Calculated properties

Compound, Symmetry, Case, Method, Remark, Result
"clean Ge(001)-2×1, strained by −1.5% in its plane", -, "reaction SiH2Cl2(g) → SiHCl2* + H* (dissociative adsorption) at the two atoms of one dimer (bare Ge and bare Ge), 2.48 nm² cell", r2SCAN+rVV10, not checked against measurements, adsorption energy before reaction (negative if bound) -0.43 eV; reaction energy (from the separated reactants to the product) -1.67 eV
the gas-phase dissociative ionization e⁻ + TiOI2 → TiI2⁺ + O + 2 e⁻, -, -, CCSD(T)//ωB97X-D3(BJ), not checked against measurements; some of this molecule's thresholds have a large triples correction, thermochemical threshold energy at 0 K 14.58 eV
"missing O atom with N added, near the boundary of amorphous Al₂O₃ on amorphous InGa₃Zn₂O₈", -, 0.7 Å into the amorphous Al2O3 from interface 1, HSE06, one site in one model; shallow levels aren't counted; includes a wider rearrangement of the stack; a charge that is stable in HSE06 wasn't tried in r2SCAN; its depth differs with its charge, stable charge with the Fermi level at the VBM of amorphous InGa3Zn2O8 3 e; stable charge with the Fermi level at the CBM of amorphous InGa3Zn2O8 -1 e
Cu, #225, "complex of an interstitial H atom and a substitutional P_Cu defect, 108-site supercell, 3.16 Å apart, sharing 3 host neighbours, H beside 6 Cu", r2SCAN, -, displacement of P off the lattice site 0.06 Å
m-ZrO₂, -, "As replacing O, charge 0, spin 1/2, on the O site with 3 Zr at a mean 2.09 Å, about C1 symmetry, nucleus: Zr with 6 O at 2.03 to 2.27 Å and 1 As at 2.83 Å, 2.83 Å from the atom with the most spin", HSE06, this charge is never the stable one; the isotropic part is numerically unsure by about 3 MHz; the isotropic part lacks core polarization, principal ⁹¹Zr hyperfine value (smallest in size) -11.2 MHz; principal ⁹¹Zr hyperfine value (middle in size) -11.9 MHz; principal ⁹¹Zr hyperfine value (largest in size) -21.6 MHz
gaseous In(OEt)⁻, -, "doublet, anion of: ethoxoindium", ωB97X-D3(BJ), -, zero-point energy 1.862 eV
amorphous In-Ga oxide (In:Ga = 3:1), -, "Ga atom (with a share of the trapped electrons; neighbours O at 1.83, 1.88 and 2.03 Å; nearest metal In at 2.70 Å; 2.69 Å from the defect) at an O vacancy holding one H (charge -1; as H on metal; the missing O was bonded to 1 In and 2 Ga; nearest metals Ga at 1.8 Å, In at 2.0 Å, Ga at 2.7 Å, Ga at 3.0 Å and Ga at 3.5 Å)", LAK ΔSCF on r2SCAN geometries, "not checked against measurements; a learned potential made the glass; it may ionize in a larger cell; metals trap two of the electrons, and in HSE06 such forms are almost never as stable as charge +1; without the cell's charged background, about 0.2 eV higher per unit of positive charge", core-level Ga 2p binding-energy shift (relative to its element's mean in the defect-free film) -0.64 eV
Si, -, Cd on a lattice site, r2SCAN with HSE06 band edges, a charge may not be stable; a further charge may be stable, lowest stable charge -2 e
wurtzite-type AlN(0001) capacitor with Nb-terminated NbN(111) electrodes at zero bias, -, "8 cation planes thick, rock-salt NbN strained to fit the film, abrupt single-domain model, planes counted from the interface that the polarization points away from", r2SCAN+rVV10, not checked against measurements; an electrode reconstructed, density of states at the Fermi level in cation plane 1 0.017 per eV per cation; density of states at the Fermi level in cation plane 2 0.0012 per eV per cation; density of states at the Fermi level in cation plane 3 0.00019 per eV per cation; density of states at the Fermi level in cation plane 4 2.6e-05 per eV per cation; density of states at the Fermi level in cation plane 5 2.6e-05 per eV per cation; density of states at the Fermi level in cation plane 6 0.00029 per eV per cation
free pair of neutral nitrogen and rubidium atoms, -, "lowest electronic state found, relative to the separate atoms", scalar-relativistic PBE0, not checked against measurements, interaction energy (1 Å apart) 42.78 eV; interaction energy (1.1 Å apart) 25.43 eV; interaction energy (1.2 Å apart) 15.29 eV; interaction energy (1.3 Å apart) 9.372 eV; interaction energy (1.4 Å apart) 5.890 eV; interaction energy (1.5 Å apart) 3.812 eV
individual H₂O molecule on an unsupported graphene monolayer containing a single-ring six-vacancy cluster with 6 N_C substitutions on its rim, -, in its physisorption well, r2SCAN+rVV10, -, largest displacement of an atom of the sheet 0.03 Å; net spin moment 0.00 μB
single Mo atom on free-standing monolayer 1H-TaS₂ with one S of the top layer substituted by O, -, at the transition state for passing through, rev-vdW-DF2, -, shortest Mo-Ta distance 2.60 Å; deformation energy of the sheet 6.02 eV
intermediate of the gas-phase silylation Ru(MeCp)2 + SiH4 → Ru(MeCp)(SiH3) + MeCpH, -, "singlet, whose only reacting bonds are the old Ru-C and the new Ru-Si; MeCpH: 1-methylcyclopentadiene", r2SCAN-D4//ωB97X-D3(BJ), not checked against measurements, enthalpy at 298 K relative to the separated reactants 83.3 kJ/mol
NiSi₂, #225, Ni antisite on the Si site, r2SCAN, -, relaxation volume (96-site supercell) -8.0 Å³; Bader charge of the antisite Ni atom -0.08 e
bare C54 TiSi₂(001) surface, -, "reaction [C4H9O3P]H* + Hf(NMe2)4 → [C4H9O3P]Hf(NMe2)3* + HNMe2 (Hf(NMe2)4 = tetrakis(dimethylamido)hafnium) at a full inhibitor layer of butylphosphonic acid (bound by BuPO3H2 → PC4H10O3* + H*; 3.8 per nm²), less one molecule per cell,, 1.57 nm² cell, gas at 10 Pa", transition-state theory on r2SCAN+rVV10, "not checked against measurements; from a constrained structure, not a true saddle; the slab has a lower form; the true top may be higher; with estimated vibrations", Arrhenius activation energy of the reaction from the adsorbed state (250 °C) 0.20 eV; log10 of the prefactor of the reaction from the adsorbed state in s⁻¹ (250 °C) 8.1; log10 of the rate constant of the reaction from the adsorbed state in s⁻¹ (250 °C) 6.2; log10 of the reaction probability per collision (250 °C) -6.3
Si2ON2, Cmc21, "H on O's site, with the pure elements as reservoirs", r2SCAN with HSE06 band edges, not checked against measurements, formation energy with Fermi level in mid gap 6.41 eV; most stable charge with Fermi level in mid gap 1 e
gaseous OsOF2⁻, -, "doublet, anion of: difluorooxoosmium", ωB97X-D3(BJ), -, zero-point energy 0.162 eV
amorphous In-Ga-Zn oxide (In:Ga:Zn = 1:1:2), -, "Zn atom (with a share of the trapped electrons; neighbours O at 2.01, 2.15 and 2.22 Å; nearest metal Ga at 2.45 Å; 1.81 Å from the defect) at an O vacancy (charge 0; the missing O was bonded to 1 In, 1 Ga and 2 Zn; nearest metals Zn at 1.8 Å, Ga at 2.1 Å, In at 2.5 Å, Zn at 2.6 Å and Zn at 2.9 Å)", r2SCAN, not checked against measurements; a learned potential made the glass; with the core hole its sign may differ, initial-state Zn 1s binding-energy shift (relative to its element's mean in the defect-free film) 0.84 eV; initial-state Zn 1s binding-energy shift (relative to the same atom without the defect) 1.03 eV
"missing O atom with H added, near the boundary of amorphous HfO₂ on amorphous InGaZnO₄", -, 1.1 Å into the amorphous HfO2 from interface 1, HISS, one site in one model; a metastable level in HSE06; the passivant doesn't stay bonded at the defect; includes a wider rearrangement of the stack; its depth differs with its charge; the same calculation in HSE06 missed its lab check, transition level above valence band of amorphous InGaZnO4 (+2/+1) 1.93 eV
amorphous HfO2 with 6.7 OH per nm², -, "bis(ethylcyclopentadienyl)ruthenium adsorbed on a full inhibitor layer of trimethoxy(propyl)silane (bound by Si(nPr)(OMe)3 + H* → SiC5H13O2* + CH4O; 2.5 per nm²), 1.19 nm² cell, gas at 10 Pa", transition-state theory on optB88-vdW//r2SCAN+rVV10, not checked against measurements; one patch of a glass that a learned potential made; with estimated vibrations, "log10 of the equilibrium fractional coverage by the intact molecule, ignoring reactions (250 °C) -5.9"
free pair of neutral beryllium and rhodium atoms, -, "lowest electronic state found, relative to the separate atoms", scalar-relativistic CCSD(T), not checked against measurements, interaction energy (0.125 Å apart) 8312.4 eV; interaction energy (0.15 Å apart) 6015.9 eV; interaction energy (0.2 Å apart) 3539.2 eV; interaction energy (0.25 Å apart) 2291.0 eV; interaction energy (0.3 Å apart) 1531.4 eV; interaction energy (0.35 Å apart) 1044.7 eV
gas-phase reaction PdCp(allyl) + HF → PdCpF + propene, -, -, PBE0-D3(BJ), -, magnitude of the transition state's imaginary frequency 978 cm-1; F-H distance in the transition state (breaking bond) 1.140 Å; Pd-C distance in the transition state (breaking bond) 3.308 Å; C-H distance in the transition state (forming bond) 1.399 Å; Pd-F distance in the transition state (forming bond) 2.107 Å
clean Mo(110), -, "MoCl5 adsorbed on a full inhibitor layer of CF3COOH (bound by CF3COOH → C2OF3* + O* + ½ H2; 3.9 per nm²), less one molecule per cell,, 1.54 nm² cell", optB88-vdW//r2SCAN+rVV10, "not checked against measurements; the inhibitors move aside, over an unknown barrier", molecular adsorption energy (negative if bound) -1.78 eV
single interstitial Al atom in a-Ru₃₇Ta₃₇N₂₆, -, "relaxed from the largest voids, mean over sites", r2SCAN, this method missed its lab check; a learned potential made the glass; single hops understate the barrier to diffusion, barrier of the easiest single hop 1.41 eV; solution energy at the easiest hop's saddle (against bulk Al) 1.43 eV
"Ta adatom on Ta₂Si(211) (CuAl₂-type, Si-terminated)", -, top atoms shifted to the lowest form found in the cut's own cell, r2SCAN + transition-state theory with r2SCAN vibrations, this method missed its lab check on pure metals' adatoms; may include the magnetism of the slab's underside; uses lower magnetic states in which it wasn't relaxed; this form of the face wouldn't be stable in equilibrium, "log10 of the defect's own diffusion coefficient in cm²/s at 300 °C (along [-111]) -15.0; log10 of the surface mass-transport diffusivity δD in cm³/s at 100 °C (along [-111], stoichiometric crystal) -40.4; log10 of the surface mass-transport diffusivity δD in cm³/s at 300 °C (along [-111], stoichiometric crystal) -29.9; log10 of the surface mass-transport diffusivity δD in cm³/s at 400 °C (along [-111], stoichiometric crystal) -27.0"
single Pt adatom on uncoated MgO(100), -, unreacted with the surface, HSE06+D3(BJ)//r2SCAN+rVV10, the same calculation in r2SCAN+rVV10 missed its lab check, binding energy against the free atom (positive if bound) 2.59 eV
gas-phase reaction CoCp(CO)(SMe2) → CoCp(CO) + Me2S, -, -, PBE0-D3(BJ), this method missed its lab check; a ground state's spin is unsure, bond dissociation enthalpy at 298 K 65.2 kJ/mol; reaction entropy at 298 K and 1 bar 191 J/(mol K)
non-crystalline Si₃N₄ with 4.3 surface NH₂ and 4.3 surface NH per square nanometer, -, "reaction N-H* + HfCl4 → N-HfCl3* + HCl at a full inhibitor layer of benzotriazole (bound by benzotriazole + NH2* → C6H4N3* + NH3; 3.4 per nm²), less one molecule per cell,, 1.16 nm² cell, gas at 10 Pa", transition-state theory on r2SCAN+rVV10, "not checked against measurements; from a constrained structure, not a true saddle; its edge-sharing tetrahedra may be unusually reactive; one patch of a glass that a learned potential made; the slab has a lower form; with estimated vibrations", "log10 of the net rate per site in s⁻¹, ignoring competing reactions (150 °C) -2.6; log10 of the net rate per site in s⁻¹, ignoring competing reactions (250 °C) -1.2; log10 of the net rate per site in s⁻¹, ignoring competing reactions (350 °C) -1.1"
interstitial C at the metastable form of the coincidence interface of tetragonal MoSi2(110) with O-terminated α-quartz SiO2(0001), -, "one solute atom per 1.59 nm², matched at 9:7 surface cells, rotated by 19°, SiO2 strained by 4.4% and 4%", RPBE, "the same calculation in r2SCAN missed its lab check; an idealized interface, with no sites tried inside the SiO2; the partner has distorted; the clean interface may be only metastable; the conductor would break within itself first; the fracture surfaces are metastable; the bare oxygen-rich face may have a lower form", Rice-Wang change in the work of separation per solute atom (negative if embrittling) (solute on the MoSi2 fracture surface) 0.42 eV
rutile SnO₂, -, "N replacing O, in its lowest form at each charge", r2SCAN, not checked against measurements, "relaxation volume (charge -1, Fermi level at the valence band top) 3.6 Å³; relaxation volume (charge -1, Fermi level at the conduction band bottom) -4.9 Å³; slope of the formation energy with tensile biaxial strain in the (001) plane (charge -1, Fermi level at the valence band top) -56 meV/%; slope of the formation energy with tensile strain under uniaxial stress along [100] (charge -1, Fermi level at the valence band top) -11 meV/%"
ion-pair production of [B(OH)₂]⁺ and [B(OH)₂]⁻ from B₂(OH)₄ by electron impact in the gas phase, -, parent molecule: tetrahydroxydiboron, PBE0-D3(BJ)//ωB97X-D3(BJ), not checked against measurements, thermochemical threshold energy at 0 K 10.73 eV
gaseous Sn(OMe), -, name: methoxotin, ωB97X-D3(BJ), -, Sn-O distance 1.969 Å